DFT results

## HfSSe (P-3m1, no. 164), two-dimensional (2D) nanosheet, 3 layers
PBE+D3(BJ) results
theoretical bandgap: 0.61 eV